At the RPBE on rescaled rev-vdW-DF2 geometries level, substitutional Ge (Ru site, 4.2 Å deep) in Ru/Si-terminated RuSi(110) (CsCl prototype) (remark: the same calculation in rev-vdW-DF2 missed its lab check on pure metals) shows a substitution energy (Ge taken from solid Ge, Ru returned to solid Ru) of 4.03 eV.